Calculated properties

## MgCdZn2 in I4/mmm
r²SCAN results
min. optical phonon freq. at Γ (imag. as negative): 94.06 cm⁻¹

## Pt₂TaAl in Pmm2, orthorhombic
PBEsol results
min. optical phonon freq. at Γ (imag. as negative): 58.63 cm⁻¹

## Na2LiRhH6 in P-3m1
HSE06 results
min. optical phonon freq. at Γ (imag. as negative): 119.6 cm⁻¹

## antiperovskite SnBa₃O
PET-OMAD-S (machine-learned potential) results
min. optical phonon freq. at Γ (imag. as negative): 35.51 cm⁻¹

## RhPdBaGe₂ in I4̄m2, tetragonal
PBEsol results
min. optical phonon freq. at Γ (imag. as negative): 89.13 cm⁻¹
basal-plane ρe-ph at 300 K: 42.62 μΩ-cm
ρph(300 K) along c: 45.06 μΩ-cm
λe-ph: 0.504
conduction-electron mean free path at 300 K: 3.904 nm

## O in Cmcm, at 6 GPa
r²SCAN+D3(BJ) results
min. optical phonon freq. at Γ (imag. as negative): 163.2 cm⁻¹

## Ca2Pd3Si in R-3m
MACE-MPA-0 (machine-learned potential) results
min. optical phonon freq. at Γ (imag. as negative): 83.84 cm⁻¹

## InZnTi₂ in P4/mmm, tetragonal
HSEsol results
min. optical phonon freq. at Γ (imag. as negative): 146.4 cm⁻¹